We ran r2SCAN+rVV10 on ordered Ba₀.₅Ca₀.₅InCl₃ in R3 and found that its energy separation ΔE to the next valence band is 0.18 eV.

When Pt(SO₄)₂ in C2/m is calculated with r2SCAN+rVV10, the energy separation ΔE to the next valence band is 0.50 eV.